Fm-3m ScB12(110) on top of P-4m2 InGaAs2(100) [zincblende (110)] / r2SCAN+rVV10 with HSE06 band edges (remark: this method failed a lab check: a barrier's change between two metals on one substrate) / barrier height ΦBn -0.144 eV / barrier height ΦBp 0.703 eV
Pmc21 AlGaN2(010) [wurtzite (10-10)]/P42/mnm MgF2(110) junction / r2SCAN+rVV10 with HSE06 band edges / hole barrier from AlGaN2 into MgF2 4.41 eV / electron barrier from MgF2 into AlGaN2 -0.837 eV
I-42d AgGaSe2(101)/F-43m InP(110) junction / r2SCAN+rVV10 with HSE06 band edges / hole barrier from AgGaSe2 into InP 0.0665 eV / electron barrier from InP into AgGaSe2 0.0732 eV
R-3m Bi4Te3(10-14)/R-3m Bi2Te3(0001) / r2SCAN+rVV10 / interface separation energy 0.289 J/m2 / shortest interatomic distance across the interface 3.42 Å / dipole-induced potential shift at the interface -0.235 eV
Im-3m V(100)/Pm-3m CsPbF3(100) / r2SCAN+rVV10 (remark: this method failed a lab check: work of separation) / interface separation energy 1.53 J/m2
P42/mnm TaO2(110) on top of Cmc21 Mg2PN3(100) / r2SCAN+rVV10 with HSE06 band edges (remark: this method failed a lab check: a barrier's change between two metals on one substrate) / barrier height ΦBn 3.37 eV / barrier height ΦBp 1.78 eV
Cu2WS4 on HfSSe / r2SCAN+rVV10 with HSE06 band edges / electron barrier from HfSSe into Cu2WS4 0.920 eV
Pnma BeAl2O4(101)/Pnma Sr2Sn(100) junction / r2SCAN+rVV10 with HSE06 band edges / hole barrier from BeAl2O4 into Sr2Sn -5.06 eV / electron barrier from Sr2Sn into BeAl2O4 2.82 eV
Imm2 Cu2SnTe3(101)/P42/nmc HfO2(101), lattice match 2 / r2SCAN+rVV10 / shortest interatomic distance across the interface 2.04 Å / dipole-induced potential shift at the interface -0.0800 eV
hcp yttrium [P63/mmc] / DFT-r2SCAN / maximum atomic magnetic moment μ_max 0.41 μ_B / μ0M 0.24 T / abs(P(EF)) 7 % / magnetic energy difference ΔE = E_other − EFM (lowest-energy other order) 6 meV per magnetic atom
P63/mmc C(0001) on C2/m In2Ge2O7(010) / r2SCAN+rVV10 / shortest interatomic distance across the interface 2.81 Å / dipole-induced potential shift at the interface -0.746 eV
Im-3m Mo(110) on top of F-43m SiGe(110) / r2SCAN+rVV10 with HSE06 band edges (remark: this method failed a lab check: a barrier's change between two metals on one substrate) / barrier height ΦBn 0.614 eV / barrier height ΦBp 0.394 eV
P31c Ge3N4(10-10) on I-42d AgGaS2(101) / r2SCAN+rVV10 with HSE06 band edges / hole barrier from Ge3N4 into AgGaS2 -0.804 eV / electron barrier from AgGaS2 into Ge3N4 0.748 eV
F-43m GaSb(110)/P-43m Cu3VSe4(110) / r2SCAN+rVV10 / interface separation energy 0.674 J/m2 / shortest interatomic distance across the interface 2.33 Å / dipole-induced potential shift at the interface 0.299 eV
P-3m1 Ge2Sb2Te5(0001) on Pca21 HfO2(100) / r2SCAN+rVV10 with HSE06 band edges / hole barrier from Ge2Sb2Te5 into HfO2 3.78 eV / electron barrier from HfO2 into Ge2Sb2Te5 -1.93 eV
R-3m MgAl2Se4(0001)/R-3m RbTbS2(0001) junction / r2SCAN+rVV10 with HSE06 band edges (remark: 4f levels left out) / hole barrier from MgAl2Se4 into RbTbS2 -1.44 eV / electron barrier from RbTbS2 into MgAl2Se4 -2.61 eV
I-42d ZnGeAs2(101)/P63/mmc MoS2(0001) junction / r2SCAN+rVV10 with HSE06 band edges / hole barrier from ZnGeAs2 into MoS2 0.715 eV / electron barrier from MoS2 into ZnGeAs2 0.290 eV
Al0.4375Ga0.5625N/GaN on GaN(0001) / HSE06 + spin-orbit coupling (remark: this method failed a lab check: barrier for holes) / hole barrier from Al0.4375Ga0.5625N into GaN -0.286 eV
P-6m2 LiPd(0001) on top of I4/mmm Ba2ZrS4(001) / r2SCAN+rVV10 with HSE06 band edges (remark: this method failed a lab check: a barrier's change between two metals on one substrate) / barrier height ΦBn -0.0963 eV / barrier height ΦBp 1.46 eV
Pnma ThSe2(100)/F-43m InP(110) / r2SCAN+rVV10 / interface separation energy 0.540 J/m2 / shortest interatomic distance across the interface 2.27 Å / dipole-induced potential shift at the interface 0.449 eV
R-3m NaHoS2(10-14)/F-43m InP(110) junction / r2SCAN+rVV10 with HSE06 band edges (remark: 4f levels left out) / hole barrier from NaHoS2 into InP -1.15 eV / electron barrier from InP into NaHoS2 0.579 eV
Pa-3 SrN2O6(100)/Pca21 ZrO2(110) junction / r2SCAN+rVV10 with HSE06 band edges / hole barrier from SrN2O6 into ZrO2 -2.24 eV / electron barrier from ZrO2 into SrN2O6 -1.96 eV
CH on HfNBr / r2SCAN+rVV10 with HSE06 band edges (remark: unreliable, as it has next to no gap) / electron barrier from HfNBr into CH 3.14 eV
GaAs/Zn0.5625Mg0.4375Se on Ge(110) / HSE06 + spin-orbit coupling / hole barrier from GaAs into Zn0.5625Mg0.4375Se 1.29 eV / calculated bandgap of GaAs 1.31 eV / calculated bandgap of Zn0.5625Mg0.4375Se 2.77 eV